First-principles data

crystal & space group & theory & result \\
\hline
Li$_2$PaSe$_3$ & Immm & r2SCAN+rVV10 & volume 23 Å³/atom \\
AuGd & Cmcm & r2SCAN & states at Fermi level with spin-orbit coupling 0.62 per eV per atom \\
Hf4V2C3S3 & C2/c & r2SCAN & nearest neighbours (V–C) 2.16 Å; nearest neighbours (Hf–C) 2.24 Å; nearest neighbours (V–S) 2.57 Å \\
Br$_6$GdRh & C2 & r2SCAN+rVV10 shifted to the HSE06 gap & refractive index at 589 nm (at 31° from c) 2.22; refractive index at 589 nm (at 12° from a) 2.27; refractive index at 589 nm (along b) 2.27 \\